Computed values

When a slab model of the monoclinic ZrO2 (-101) surface (P21/c, free-standing, 3 cation layers) (unpassivated) is calculated with r2SCAN+rVV10 (remark: not checked against measurements; the film left that phase as it relaxed, and what it became depends on the search), the mean cation–O bond length for 2-coordinate O at the surface is 2.00 angstrom, the average net atomic charge (Bader) of surface oxygen with 2 cation neighbors is -1.27 e, the mean cation–O bond length for 3-coordinate O at the surface is 2.12 angstrom and the average net atomic charge (Bader) of surface oxygen with 3 cation neighbors is -1.30 e.
We ran r2SCAN+rVV10 on a Pbcn HfO2 (101) slab in vacuum (8 cation layers) (orientation given in the axes of a 4.9 × 5.7 × 5.2 Å cell, both faces clean) (remark: not checked against measurements) and found that its mean cation–O bond length for 2-coordinate O at the surface is 2.01 angstrom, its average net atomic charge (Bader) of surface oxygen with 2 cation neighbors is -1.26 e, its mean cation–O bond length for 3-coordinate O at the surface is 2.12 angstrom and its average net atomic charge (Bader) of surface oxygen with 3 cation neighbors is -1.32 e.
When a free-standing Hf0.5Zr0.5O2 slab (parent phase: antipolar orthorhombic Pbca, orientation: (001), cation layers: 6) (indexed with a = 10.0 Å, b = 5.2 Å, c = 5.1 Å, alternating Hf/Zr planes, -1.5% in-plane biaxial strain, unpassivated) is calculated with r2SCAN+rVV10 (remark: not checked against measurements), the mean cation–O bond length for 2-coordinate O at the surface is 1.98 angstrom, the average net atomic charge (Bader) of surface oxygen with 2 cation neighbors is -1.22 e, the mean cation–O bond length for 3-coordinate O at the surface is 2.11 angstrom, the average net atomic charge (Bader) of surface oxygen with 3 cation neighbors is -1.29 e, the mean cation–O bond length for 4-coordinate O at the surface is 2.17 angstrom and the average net atomic charge (Bader) of surface oxygen with 4 cation neighbors is -1.33 e.
When a free-standing (110) film of 4 cation layers cut from rutile (P42/mnm) GeO2 (at +2% biaxial strain, bare) is calculated with r2SCAN+rVV10 (remark: not checked against measurements), the mean cation–O bond length for 2-coordinate O at the surface is 1.81 angstrom, the average net atomic charge (Bader) of surface oxygen with 2 cation neighbors is -1.20 e, the mean cation–O bond length for 3-coordinate O at the surface is 1.94 angstrom and the average net atomic charge (Bader) of surface oxygen with 3 cation neighbors is -1.25 e.
We ran r2SCAN+rVV10 on a free-standing rutile (P42/mnm) SnO2(001) slab with 7 cation layers (unpassivated) (remark: not checked against measurements) and found that its mean cation–O bond length for 2-coordinate O at the surface is 2.04 angstrom and its average net atomic charge (Bader) of surface oxygen with 2 cation neighbors is -1.17 e.
When a suspended 3-cation-layer-thick TiO2 membrane cut parallel to the (001) plane of anatase (I41/amd) (unpassivated) is calculated with r2SCAN+rVV10 (remark: not checked against measurements), the mean cation–O bond length for 2-coordinate O at the surface is 1.97 angstrom, the average net atomic charge (Bader) of surface oxygen with 2 cation neighbors is -1.10 e, the mean cation–O bond length for 3-coordinate O at the surface is 1.95 angstrom and the average net atomic charge (Bader) of surface oxygen with 3 cation neighbors is -1.19 e.
We ran r2SCAN+rVV10 on a freestanding Al2O3 thin film with (010) surfaces and 12 cation layers derived from the bulk θ structure (C2/m) (orientation given in the axes of a 11.8 × 2.9 × 5.6 Å cell, both faces clean) (remark: not checked against measurements) and found that its ⟨M–O⟩ bond length of 2-coordinated O at the lower-vacuum-level termination is 1.70 angstrom, its average Bader charge of O bonded to 2 cations at the surface with the lower vacuum level is -1.63 e, its ⟨M–O⟩ bond length of 3-coordinated O at the lower-vacuum-level termination is 1.85 angstrom, its average Bader charge of O bonded to 3 cations at the surface with the lower vacuum level is -1.66 e, its ⟨M–O⟩ bond length of 4-coordinated O at the lower-vacuum-level termination is 1.97 angstrom and its average Bader charge of O bonded to 4 cations at the surface with the lower vacuum level is -1.70 e.